Crystal  Case  Functional  Remark  IAO-derived net atomic charge q(In) in the ground state [e]
a-Al<sub>2</sub>O<sub>3</sub>-coated a-InGaZn<sub>4</sub>O<sub>7</sub>  In atom (bonded to 6 O at 2.12 to 2.47 Å; bonded to the added O; 0.5 Å into the amorphous InGaZn4O7 from the interface) at interstitial O (charge -2; 0.3 Å into the amorphous Al2O3 from the interface) in a stack  HSE06 hybrid DFT  one small model of the interface; includes a wider rearrangement of the stack; atoms move off their sites  1.25